Computed values

HSE06-D3(BJ)//r2SCAN+rVV10 predicts that the reaction SiCl2(g) → SiCl2* (addition to dangling bonds; the Si atom bridges the two sites) at two neighbouring rebonded atoms at a step's foot (bare Si and bare Si) on otherwise H-covered Si(001)-2×1 with rebonded SB steps (4.73 nm² cell) (remark: not checked against measurements; one of the step's bonds has already formed) has a reactant adsorption energy (negative if bound) of -1.98 eV. rev-vdW-DF2//r2SCAN+rVV10 gives the ligand transfer O* + PCl3 → O-PCl2* + Cl*, which hands Cl to a top Si atom (originally bonded to 4 O) on amorphous SiO2 with 1.4 free OH per nm² (1.45 nm² cell) (remark: not checked against measurements; one patch of a glass that a learned potential made; the site is in a strained three-membered ring; the surface is metastable, as it has a lower form) a reactant adsorption energy before reaction (negative means binding) of -0.43 eV, a reaction energy with the separated reactants as the zero of energy of -1.27 eV and an energy change of reaction from isolated reactants to product, best site found of -1.42 eV.